Simulation summary

[r²SCAN] MgPdPt2B (space group P4/mmm): average interband ε₂ between 800 and 2500 nm = 21
[r²SCAN] Ti3Zn4Al2 (space group C2/m): average interband ε₂ between 800 and 2500 nm = 30
[r²SCAN] tetragonal B₂CoV₂ (space group P4/mbm, #127): average interband ε₂ between 800 and 2500 nm = 34
[r²SCAN] rhombohedral CFLa₂ (space group R3̄m, #166): average interband ε₂ between 800 and 2500 nm = 4.4
[r²SCAN] tetragonal Al₂Fe₃W (space group P4/mmm, #123): average interband ε₂ between 800 and 2500 nm = 37
[r²SCAN] monoclinic Ir₇Si₄Zr₃ (space group C2/m, #12): average interband ε₂ between 800 and 2500 nm = 28
[r2SCAN+rVV10] trigonal Co₃La₂ (space group P3̄m1, #164): average interband ε₂ between 800 and 2500 nm = 29
[r²SCAN] hexagonal ordered W₀.₅Mo₀.₅Rh₃ (space group P6̄m2, #187): average interband ε₂ between 800 and 2500 nm = 46
[r²SCAN] YNiSn2 (space group Immm): average interband ε₂ between 800 and 2500 nm = 24
[r2SCAN+rVV10] AuGa2Se4 (space group P-42m): average interband ε₂ between 800 and 2500 nm = 3.0
[r²SCAN] orthorhombic CaNi₂P₄ (space group Fddd, #70): average interband ε₂ between 800 and 2500 nm = 19
[r²SCAN] rhombohedral CN₃S₃Y₈ (space group R3̄m, #166): average interband ε₂ between 800 and 2500 nm = 11